Computed values

Within r²SCAN+rVV10, La6 S2 Sb1 Se3 (C2/m) is found to have a per-atom electron population of the occupied La(5d) states of 2.1, a per-atom electron population of the occupied La(4f) states of 0.2, a centroid of the occupied La 4f PDOS (E$_{F}$ = 0) of -2.27 eV, a per-atom electron population of the occupied Sb(5s) states of 1.4, a centroid of the occupied Sb 5s PDOS (E$_{F}$ = 0) of -9.37 eV and a per-atom electron population of the occupied Sb(5p) states of 3.6.
Within DFT-r2SCAN, Nb1 O2 (P2/c) is found to have a per-atom electron population of the occupied Nb(4d) states of 2.8, a centroid of the occupied Nb 4d PDOS (E$_{F}$ = 0) of -5.28 eV, a per-atom electron population of the occupied O(2p) states of 4.8 and a centroid of the occupied O 2p PDOS (E$_{F}$ = 0) of -5.97 eV.
La1 Ru1 Zn2 (Pnma) was studied in DFT-r2SCAN, where its per-atom electron population of the occupied Zn(3d) states equals 9.9 and its centroid of the occupied Zn 3d PDOS (E$_{F}$ = 0) equals -7.18 eV.
Within DFT-r2SCAN, As1 La1 Ni1 Pd1 Sb1 (P4/nmm) is found to have a per-atom electron population of the occupied As(4s) states of 1.6, a centroid of the occupied As 4s PDOS (E$_{F}$ = 0) of -11.54 eV, a per-atom electron population of the occupied As(4p) states of 3.6 and a centroid of the occupied As 4p PDOS (E$_{F}$ = 0) of -3.95 eV.
Within r²SCAN+rVV10, Rb2 Te4 Tl1 U1 (P2/m) is found to have a per-atom electron population of the occupied U(5f) states of 2.9, a centroid of the occupied U 5f PDOS (E$_{F}$ = 0) of -0.80 eV, a per-atom electron population of the occupied Te(5s) states of 1.7, a centroid of the occupied Te 5s PDOS (E$_{F}$ = 0) of -10.26 eV, a per-atom electron population of the occupied Te(5p) states of 4.5 and a centroid of the occupied Te 5p PDOS (E$_{F}$ = 0) of -1.75 eV.
C1 Co1 Na1 O7 S1 (P1) was studied in r²SCAN+U, where its per-atom electron population of the occupied Co(3d) states equals 7.0, its centre of gravity of the occupied Co 3d states with respect to the top of the valence band equals -3.69 eV, its per-atom electron population of the occupied C(2p) states equals 1.4, its centre of gravity of the occupied C 2p states with respect to the top of the valence band equals -5.72 eV, its per-atom electron population of the occupied S(3p) states equals 1.2 and its centre of gravity of the occupied S 3p states with respect to the top of the valence band equals -6.84 eV.
Within DFT-r2SCAN, Ga1 N4 Ti8 (I4/m) is found to have a per-atom electron population of the occupied N(2p) states of 4.1 and a centroid of the occupied N 2p PDOS (E$_{F}$ = 0) of -5.51 eV.
Within r²SCAN+rVV10, Ac4 Bi2 N2 S1 (C2/m) is found to have a per-atom electron population of the occupied Bi(6s) states of 1.6, a centroid of the occupied Bi 6s PDOS (E$_{F}$ = 0) of -10.43 eV, a per-atom electron population of the occupied Bi(6p) states of 3.4, a centroid of the occupied Bi 6p PDOS (E$_{F}$ = 0) of -1.87 eV, a per-atom electron population of the occupied Ac(6d) states of 1.6 and a centroid of the occupied Ac 6d PDOS (E$_{F}$ = 0) of -2.80 eV.
Ga4 Pd3 Rh1 Y2 (P$\bar{4}$m2) was studied in DFT-r2SCAN, where its per-atom electron population of the occupied Ga(4s) states equals 1.1, its centroid of the occupied Ga 4s PDOS (E$_{F}$ = 0) equals -6.87 eV, its per-atom electron population of the occupied Ga(4p) states equals 2.2 and its centroid of the occupied Ga 4p PDOS (E$_{F}$ = 0) equals -3.03 eV.
Within DFT-r2SCAN, Ag1 Pd2 Te3 (P$\bar{3}$m1) is found to have a per-atom electron population of the occupied Te(5p) states of 4.2 and a centroid of the occupied Te 5p PDOS (E$_{F}$ = 0) of -2.90 eV.
Within DFT-r2SCAN, F8 K2 Pt1 (C2/m) is found to have a per-atom electron population of the occupied K(3p) states of 6.0, a centre of gravity of the occupied K 3p states with respect to the top of the valence band of -9.78 eV, a per-atom electron population of the occupied Pt(5d) states of 7.0, a centre of gravity of the occupied Pt 5d states with respect to the top of the valence band of -4.39 eV, a per-atom electron population of the occupied F(2p) states of 5.5 and a centre of gravity of the occupied F 2p states with respect to the top of the valence band of -2.54 eV.
Within DFT-r2SCAN, Ca1 Pd3 Sb2 (C2/m) is found to have a per-atom electron population of the occupied Pd(4d) states of 9.4, a centroid of the occupied Pd 4d PDOS (E$_{F}$ = 0) of -3.13 eV, a per-atom electron population of the occupied Sb(5s) states of 1.6, a centroid of the occupied Sb 5s PDOS (E$_{F}$ = 0) of -9.91 eV, a per-atom electron population of the occupied Sb(5p) states of 3.6 and a centroid of the occupied Sb 5p PDOS (E$_{F}$ = 0) of -3.62 eV.